Task: estimate the PBE result for an isolated sheet of PtSnV2S4Se4.
Answer: mean NN distance 2.467 Å, distance between the outermost atomic planes 3.121 Å, lattice parameter a 6.965 Å, b-axis lattice constant 12.65 Å, avg. distance from Sn to its 6 NNs 2.655 Å and avg. distance from Pt to its 6 NNs 2.499 Å

Q: What does PBEsol give for the (111) surface plane of cuprite (Cu2O) (12.2 Å film)?
A: The mean NN distance is 1.825 Å, the film thickness measured between the outermost atomic centers is 11.04 Å and the shortest interatomic distance is 1.805 Å.

Task: estimate the PBE result for the rhombohedral Al2PSb(11-20) surface (space group R3m, No. 160) (8.3 Å film).
Answer: mean NN distance 2.441 Å, film thickness measured between the outermost atomic centers 7.337 Å and shortest interatomic distance 2.346 Å

Q: What does PBE give for the (110) surface of TaTi (space group Pm-3m) (4.6 Å film)?
A: The mean NN distance is 2.611 Å, the film thickness measured between the outermost atomic centers is 2.372 Å and the shortest interatomic distance is 2.611 Å.